Simulation summary

Calculations on Mo(CO)6 adsorbed on a full inhibitor layer of trimethoxy(propyl)silane (bound by Si(nPr)(OMe)3 + H* → SiC5H13O2* + CH4O; 2.8 per nm²) on a-SiO₂ slab with 4.1 surface OH per nm² (A = 1.45 nm² per cell) with rev-vdW-DF2//r²SCAN+rVV10 (remark: not checked against measurements; one patch of a glass that a learned potential made; the slab has a lower form) yield a molecular adsorption energy (negative if bound) of -0.45 eV.
With PBE0-D3(BJ)//ωB97X-D3(BJ), we obtain for the gas-phase dissociative electron attachment e⁻ + LaCp2 → LaCp + Cp⁻ (remark: not checked against measurements; a ground state's spin is unsure) a thermochemical threshold energy at 0 K of 2.45 eV.
With PBE0-D3(BJ), we obtain for gaseous BMe2 a dipole moment of 1.06 D, a HOMO energy of -4.94 eV, a calculated HOMO-LUMO gap of 4.09 eV, a zero-point energy of 193.3 kJ/mol, a standard entropy at 298 K of 291 J/(mol K) and a harmonic wavenumber of the strongest infrared band of 1328 cm-1.
Calculations on an interstitial C atom in hexagonal cadmium selenide with r²SCAN+rVV10 with HSE06 band edges (remark: a lower state may be missing; spin-orbit coupling matters here, and is left out) yield a transition level above valence band (+1/0) of 1.00 eV and a transition level below conduction band (+1/0) of 0.58 eV.